Formula & Space group & Case & Method & Remark & Result \\
\hline
wurtzite ZnO & P6_3mc & Cu on the Zn site complexed with Si on the Zn site, charge +2, spin 1/2, about C1 symmetry, nucleus: O with 1 Cu at 1.89 Å and 3 Zn at 1.96 to 2.01 Å, 1.89 Å from the atom with the most spin & HSE & - & isotropic hyperfine parameter a for ¹⁷O -38.8 MHz; axial component of the ¹⁷O hyperfine tensor, (A∥ − A_iso)/2 -17.1 MHz; oxygen-17 quadrupole coupling constant (QCC) -2.10 MHz; asymmetry of the EFG tensor 0.23; Voronoi spin population of the atom 0.096 electrons; site-projected net spin of s character (PAW sphere) 0.005 electrons \\
cubic In3AlAs4 & P-43m & Pt interstitial, alloy with an ordered atomic arrangement & DD-RSH-CAM & a lower state may be missing; spin-orbit coupling matters here, and is left out; less sure for a partly filled d or f shell; this method missed its lab check & (+/0) level relative to the valence band maximum 0.29 eV; donor ionization energy (+/0) 0.86 eV \\
m-HfO2 & - & La on the Hf site complexed with Ta on the Hf site, charge +1, spin 1/2, about C1 symmetry, nucleus: O with 1 O at 2.09 Å and 4 Hf at 2.21 to 2.49 Å, 2.09 Å from the atom with the most spin & PBEsol on HSE06 geometries & - & isotropic hyperfine parameter a for ¹⁷O -52.5 MHz; axial component of the ¹⁷O hyperfine tensor, (A∥ − A_iso)/2 -63.9 MHz; oxygen-17 quadrupole coupling constant (QCC) -5.71 MHz; Voronoi spin population of the atom 0.406 electrons \\
bare Pt(111) & - & ordered monolayer of the thiol C2H6S (R-SH → RS* + ½ H2, R = ethyl), 3.75 molecules per nm², 1 per cell & rev-vdW-DF2 & this kind of calculation missed its lab check & ML thickness (top atom of uncoated substrate to top atom of film, leaving out H) 3.7 angstrom \\